Calculated properties

According to revTPSS, NbReS₂Se₂ (P-6m2) has a net spin moment of 0.1 μB/atom.
At the AM05 level, In₅PAs₄ (Cm) (under biaxial strain of -1.5% in the (001) plane) shows a total energy per atom referenced to zero strain of 3.614 meV/atom and a mean in-plane stress σ∥ (positive = tensile) of -1.454 GPa.